## H⁻ + AlH dissociation channel of isolated AlH2⁻
ωB97M-V//ωB97X-D3(BJ) results
remark: not checked against measurements
ΔE of dissociation at 0 K: 2.27 eV

## CCHCHCHCHO adsorbed on Rh(211)
rev-vdW-DF2 results
net Bader charge of the adsorbate: -0.81 e
ΔΦ (after minus before adsorption) at one adsorbate per 1.07 nm²: -0.36 eV
highest harmonic wavenumber of the adsorbate: 3024 cm-1